Simulation summary

ScInO3(10-14) surface (No. 148) | r2SCAN | surface energy 1.5 J/m^2